DFT results

OFR2 run on ordered PtSi0.25Ge0.75 (Pmm2), on the lattice of Sn4SiGe3 finished: DOS near E_F (about ±0.2 eV) = 1.103 states/eV per atom